DFT results

* cubic Cu (copper) (Fm$\bar{3}$m), W_Cu–Cl_Cu defect pair, 108-site supercell, 3.96 Å apart, on lattice sites 3.57 Å apart, sharing no host neighbours: PBEsol on rescaled r2SCAN geometries (remark: the same calculation in r2SCAN missed its lab check on indium's pairs in Cu and Ag) binding energy (positive for attraction) -0.098 eV